Calculated properties

| Formula | System | Functional | Remark | Result |
|---|---|---|---|---|
| (CH₃)₃CNH ligand loss from Mo((CH₃)₃CNH)(NH₃)* to give Mo(NH₃)* and (CH₃)₃CNH* on the Mo/N-terminated β-Mo₂N(001) surface | - | optB88-vdW//rev-vdW-DF2 | this method puts whole depositions too far uphill | reaction energy (each species adsorbed separately) 0.34 eV |
| model SiOCH: methylated a-SiO₂, 2.8 Si-CH₃ nm⁻², 1.4 OH nm⁻² | reaction HexSH → C6H13S* + H* (by S-H scission, opening one of the surface's Si-O bonds; HexSH = hexanethiol), 1.45 nm² supercell | ωB97M-V//r2SCAN+rVV10 | not checked against measurements; one patch of a glass that a learned potential made; the slab may have a lower form | reaction energy (from the separated reactants to the adsorbed products) 0.92 eV |
| gas-phase reaction Hf(CH3O)(MeCp)2(CH3) + cyclo[NHSiH2NHSiH2] → Hf(cyclo[NSiH2NHSiH2])(MeCp)2(CH3) + CH3OH | second reactant: a molecular model of a silazane ring of two Si; surface modeled: silicon nitride | ωB97X-D3(BJ) | a structure keeps a stray imaginary mode | activation entropy at 298 K and 1 bar (from separated reactants, singlet path) -212.4 J/(mol K); zero-point contribution to the activation enthalpy (from separated reactants, singlet path) 0.1 kJ/mol |
| WCl6 adsorbed on bare W(110) | coverage 0.88 per nm², reacted: split into WCl4 (on W) and 2 × Cl (on W), 2 W-Cl bonds opened | vdW-DF2 | - | shortest bond from adsorbate W to surface W 2.66 Å |
| bare TiSi₂(001) in the C54 phase | reaction Si(nPr)(OMe)3 → Si(nPr)(OMe)2* + OMe* (Si(nPr)(OMe)3 = trimethoxy(propyl)silane), 1.57 nm² supercell, gas pressure 10 Pa | transition-state theory on r2SCAN+rVV10 | this method missed its lab check on sticking probabilities; a lower, reacted state exists; includes a rearrangement of the surface; the slab has a lower form | Arrhenius activation energy of the reaction from the adsorbed state (250 °C) 0.21 eV; log10 of the prefactor of the reaction from the adsorbed state in s⁻¹ (250 °C) 11.9; log10 of the rate constant of the reaction from the adsorbed state in s⁻¹ (250 °C) 9.9; log10 of the forward rate per site in s⁻¹, ignoring the reverse reaction (250 °C) 4.3 |
| gallium zinc oxide (amorphous, 5 Ga per 1 Zn) | O atom (bonded to 3 Ga; 2.93 Å from the defect) at an O vacancy (charge 0; the missing O was bonded to 2 Ga and 1 Zn; nearest metals Ga at 1.6 Å, Ga at 1.8 Å, Zn at 2.5 Å, Ga at 3.0 Å and Ga at 3.3 Å) | LAK on r2SCAN geometries | such values missed their lab check; a learned potential made the glass | quadrupole coupling C_Q of ¹⁷O 5.85 MHz |
| monoclinic ZrO₂ | F-Cl pair (Fᵢ–Cl_O), charge 0, on the O site with 3 Zr at 2.05 to 2.16 Å, atom: Cl with 4 Zr at 2.48 to 2.90 Å, 1 F at 2.54 Å and 9 O at 2.55 to 3.02 Å, part of the defect | r²SCAN | - | Bader charge of Cl (ground state) -0.68 e |
| SiH(CH3)3 adsorbed on Ir(111) | - | optB88-vdW//rev-vdW-DF2 | the same calculation in rev-vdW-DF2 missed its lab check on binding energies | harmonic free energy of adsorption at 10 Pa (200 °C) 0.51 eV; harmonic free energy of adsorption at 10 Pa (300 °C) 0.73 eV; harmonic free energy of adsorption at 10 Pa (400 °C) 0.94 eV |
| SiO₂ on Si₀.₇₅Ge₀.₂₅(110) pseudomorphic to Si | Si dangling bond (backed by three Si, a centre of the Pb family) near the interface, 0.9 Å into the Si0.75Ge0.25 from interface 1, total charge 0, reaction: Si• + H2 → Si-H + H | HISS | one path at one site in one model; the released atom ends up bonded, not free; the reactants have a lower arrangement; the same calculation in HSE06 missed its lab check | forward barrier 1.08 eV |
| amorphous hydrogenated silicon carbide (a-SiC:H) containing 42 at.% hydrogen (Si₄₀C₄₄H₆₀ model) | reaction Si-CH3 + NH3 → Si-NH2 + CH4 of one molecule with one Si-CH3 bond, at one typical 1.89 Å bond of the attacked SiC4 unit, leaving-group C attached to 3 H and 1 Si, its other bonds at 111°, 111° and 112° to this one | r2SCAN+rVV10 | barely checked against measurements; the glass is a bond-switching model; probably about 0.2 eV too low, to judge by coupled cluster on molecules | transition-state energy (relative to the free gas and the empty glass) 2.86 eV; activation barrier (from the molecule's lowest state beside the bond) 2.44 eV |
| Si(100)-(2×1), with one NH2 and one H on each dimer, and every NH2 on the same side of the row | etch step (*Si)2(*SiH)Si(NH2) + H2O(g) + H2O(g) → (*Si)(*SiH)Si(NH2)(OH) + *SiH + H2O(g) (H2O breaking the Si-Si back bond, with a second H2O as the proton's relay), 1.18 nm² cell | transition-state theory on r2SCAN+rVV10 | this method missed its lab check on barriers | log10 of the rate constant of crossing the barrier in s⁻¹ (from the adsorbed state, 25 °C) -16.7; log10 of the rate constant of crossing the barrier in s⁻¹ (from the adsorbed state, 250 °C) -4.7; log10 of the rate constant of crossing the barrier in s⁻¹ (from the adsorbed state, 600 °C) 1.6 |
| Σ5 (001) twist grain boundary in rock-salt MgO | - | HSE06 | from thin grains and few k-points, so it can be tenths of an eV off | calculated band gap 5.49 eV; highest occupied level relative to the bulk valence band maximum 0.13 eV; lowest empty level relative to the bulk conduction band minimum -0.93 eV |